Simulation summary

Rb5TlF6 [C2/m] by DFT-r2SCAN => electron effective mass at 19° from the normal to the ab plane 1.1 m₀, electron effective mass at 19° from the a axis 1.4 m₀, effective mass of electrons along the crystallographic b axis 1.6 m₀
tetragonal intermetallic Sr<sub>2</sub>NiRh<sub>3</sub>Ga<sub>4</sub> [No. 115] by DFT-r2SCAN => mean Bader effective charge Q<sub>B</sub> of Sr 1.39 e, mean Bader effective charge Q<sub>B</sub> of Ni -0.36 e, mean Bader effective charge Q<sub>B</sub> of Rh -1.04 e, mean Bader effective charge Q<sub>B</sub> of Ga 0.18 e
rhombohedral NbSeI [No. 160] by r²SCAN+rVV10 => mean Bader effective charge Q<sub>B</sub> of Nb 1.32 e, mean Bader effective charge Q<sub>B</sub> of Se -0.81 e, mean Bader effective charge Q<sub>B</sub> of I -0.51 e
orthorhombic intermetallic Pt<sub>2</sub>Cu<sub>5</sub>Al [No. 55] by DFT-r2SCAN => Pt 5d PDOS at E<sub>F</sub> (states/eV/Pt atom) 0.19, Cu 3d PDOS at E<sub>F</sub> (states/eV/Cu atom) 0.083, Al 3p PDOS at E<sub>F</sub> (states/eV/Al atom) 0.29
orthorhombic intermetallic Sr<sub>3</sub>Cu<sub>3</sub>Zn<sub>8</sub> [No. 71] by DFT-r2SCAN => real part of the relative permittivity at 633 nm -9.5, imaginary part of the dielectric function at 633 nm 17
RaZnAsF [P4/nmm] by DFT-r2SCAN => electron DOS effective mass 0.45 m₀, 300 K effective density of conduction-band states N<sub>C</sub> 7.5e+18 cm⁻³, energy separation to the next conduction band 1.32 eV, effective hole mass 0.48 m₀, hole density-of-states effective mass 2.9 m₀, valence-band effective DOS at room temperature 1.2e+20 cm⁻³
tetragonal CaSb<sub>3</sub>O<sub>4</sub>Br<sub>3</sub> [No. 107] by r²SCAN+rVV10 shifted to the HSE06 gap => calculated energy difference ΔE (absorption onset minus band gap) 0.62 eV, direct absorption onset at α = 10 μm⁻¹ 3.65 eV, α<sub>dir</sub>(589 nm) 0.62 per μm, photovoltaic efficiency limit of a 0.5 μm film from direct optical transitions 13.2 %
monoclinic MgNi<sub>4</sub>O<sub>9</sub> [No. 13] by r²SCAN+U => electron DOS effective mass 2.5 m₀, 300 K effective density of conduction-band states N<sub>C</sub> 9.8e+19 cm⁻³, energy separation to the next conduction band of the same spin 0.00 eV, separation between the spin-up and spin-down conduction band minima 0.46 eV, effective hole mass 1.0 m₀, hole density-of-states effective mass 1.3 m₀